Simulation summary

r2SCAN+D3(BJ) gives TaRh$_{3}$(0001) surface (P6$_{3}$/mmc, #194) (6.6 Å film) a γ$_{surf}$ of 3.1 J m-2.

SevenNet-0 (machine-learned potential) predicts that Na$_{3}$CoO$_{2}$ (P4$_{2}$/mnm, #136) has an average volume per atom of 17 Å3/atom.

r²SCAN gives WCr$_{2}$(10$\bar{1}$0) surface (P6$_{3}$/mmc, #194) (4.1 Å film) an avg. NN distance r$_{NN}$ of 2.282 Å, a film thickness t from the outermost nuclear positions of 2.213 Å and a shortest nearest-neighbor distance of 2.173 Å.

PBEsol predicts that La$_{8}$Au$_{6}$LiCu (Fmm2, #42) has an average volume per atom of 26 Å3/atom.